gaseous Ni(EtCp)H, name: (ethylcyclopentadienyl)hydridonickel / ωB97M-V//ωB97X-D3(BJ) / Ni 3d weight in the excess-electron MO of the relaxed anion: 72 % / C 2p weight in the excess-electron MO of the relaxed anion: 12 % / Ni 4s weight in the excess-electron MO of the relaxed anion: 12 % / RMS orbital radius of the additional electron in the relaxed negative ion: 1.4 Å
gaseous Ni(O2CH)2, name: bis(formato)nickel / ωB97M-V//ωB97X-D3(BJ) / Ni 3d weight in the excess-electron MO of the relaxed anion: 86 % / Ni 4s weight in the excess-electron MO of the relaxed anion: 11 % / RMS orbital radius of the additional electron in the relaxed negative ion: 1.0 Å
gaseous Ni(dmap)2, name: bis(1-dimethylamino-2-propoxo)nickel / ωB97M-V//ωB97X-D3(BJ) / Ni 3d weight in the excess-electron MO of the relaxed anion: 90 % / O 2p weight in the excess-electron MO of the relaxed anion: 8 % / RMS orbital radius of the additional electron in the relaxed negative ion: 1.0 Å
gaseous NiCl2(PH3), name: dichloro(phosphine)nickel / ωB97M-V//ωB97X-D3(BJ) / Ni 3d weight in the excess-electron MO of the relaxed anion: 90 % / Cl 3p weight in the excess-electron MO of the relaxed anion: 9 % / RMS orbital radius of the additional electron in the relaxed negative ion: 1.1 Å
gaseous Ni(MeCp)(OH), name: hydroxo(methylcyclopentadienyl)nickel / ωB97M-V//ωB97X-D3(BJ) / Ni 3d weight in the excess-electron MO of the relaxed anion: 73 % / Ni 4s weight in the excess-electron MO of the relaxed anion: 13 % / C 2p weight in the excess-electron MO of the relaxed anion: 11 % / RMS orbital radius of the additional electron in the relaxed negative ion: 1.4 Å